otherwise H-terminated Si(001)-(2×1) with rebonded SB steps, reaction NH3(g) → NH2* + H* (dissociative adsorption) at the two atoms of the upper terrace's last dimer (bare Si and bare Si), 4.73 nm² cell; r²SCAN+rVV10; d(N–Si) at the TS (bond formed): 1.86 angstrom; d(H–Si) at the TS (bond formed): 1.84 angstrom; transition-state interatomic distance of the N–H bond broken in the reaction: 1.39 angstrom; lower bound on ν‡ (imaginary mode, absolute value): 1409 cm^-1